Simulation summary

At the B3LYP-D4/C-PCM level, the second transition state in the aqueous cleavage of the B-N bond of B(NH2)2-NHB(NH2)2 (a cluster model of boron nitride) by HF2⁻ (3 further explicit waters, etchant at 1 mol/L, associative path; at this point: H transfer) shows a length of the B–N bond to the leaving group of 1.556 Å and an imaginary frequency (absolute value) of 486 cm^-1.